antifluorite Li2S in Fm-3m, (110) surface, 6.0 Å film
functional: HSE06@PBE
electron affinity: 1.94 eV